Simulation summary

[PBEsol+DMFT] SnTiS4 [#156], (0001) in-plane biaxial strain of -3%: largest long-lived d-shell local moment in the paramagnetic state = 0.000 Bohr magnetons, maximum instantaneous local moment of a d shell = 1.437 Bohr magnetons
[PBEsol+DMFT] TiWN2 [I41/amd]: largest long-lived d-shell local moment in the paramagnetic state = 0.089 Bohr magnetons, maximum instantaneous local moment of a d shell = 1.450 Bohr magnetons, quasi-particle mass in units of the bare band mass = 1.078
[PBEsol+DMFT] AlB2-type chromium diboride [#191], sheared by +1.5% between the [1-100] and [11-20] axes: largest long-lived d-shell local moment in the paramagnetic state = 1.031 Bohr magnetons, maximum instantaneous local moment of a d shell = 2.140 Bohr magnetons, quasi-particle mass in units of the bare band mass = 2.551
[PBEsol+DMFT] Ta3TiSi2 [#42]: largest long-lived d-shell local moment in the paramagnetic state = 0.097 Bohr magnetons, maximum instantaneous local moment of a d shell = 1.608 Bohr magnetons, quasi-particle mass in units of the bare band mass = 1.043
[PBEsol+DMFT] Pt2RuV [#123]: largest long-lived d-shell local moment in the paramagnetic state = 0.450 Bohr magnetons, maximum instantaneous local moment of a d shell = 1.900 Bohr magnetons, quasi-particle mass in units of the bare band mass = 1.328
[PBEsol+DMFT] Al2PtNi [#123]: largest long-lived d-shell local moment in the paramagnetic state = 0.069 Bohr magnetons, maximum instantaneous local moment of a d shell = 0.947 Bohr magnetons, quasi-particle mass in units of the bare band mass = 1.131
[PBEsol+DMFT] RhAg2CsF6 [#148], -0.8% uniaxial strain parallel to [11-20]: largest long-lived d-shell local moment in the paramagnetic state = 0.000 Bohr magnetons, maximum instantaneous local moment of a d shell = 0.805 Bohr magnetons
[PBEsol+DMFT] WTi2Si6 [#21]: largest long-lived d-shell local moment in the paramagnetic state = 0.051 Bohr magnetons, maximum instantaneous local moment of a d shell = 1.638 Bohr magnetons, quasi-particle mass in units of the bare band mass = 1.069
[PBEsol+DMFT] NaLuRuH6 [F-43m]: largest long-lived d-shell local moment in the paramagnetic state = 0.046 Bohr magnetons, maximum instantaneous local moment of a d shell = 1.279 Bohr magnetons
[PBEsol+DMFT] PtCoF6 [#148], (10-10) in-plane biaxial strain of -0.8%: largest long-lived d-shell local moment in the paramagnetic state = 2.916 Bohr magnetons, maximum instantaneous local moment of a d shell = 2.933 Bohr magnetons
[PBEsol+DMFT] V2WS5Te [#8], in the WMo2S5Te lattice: largest long-lived d-shell local moment in the paramagnetic state = 0.536 Bohr magnetons, maximum instantaneous local moment of a d shell = 1.869 Bohr magnetons, quasi-particle mass in units of the bare band mass = 1.407
[PBEsol+DMFT] niobium digermanide (NbGe2) [#70]: largest long-lived d-shell local moment in the paramagnetic state = 0.069 Bohr magnetons, maximum instantaneous local moment of a d shell = 1.729 Bohr magnetons, quasi-particle mass in units of the bare band mass = 1.077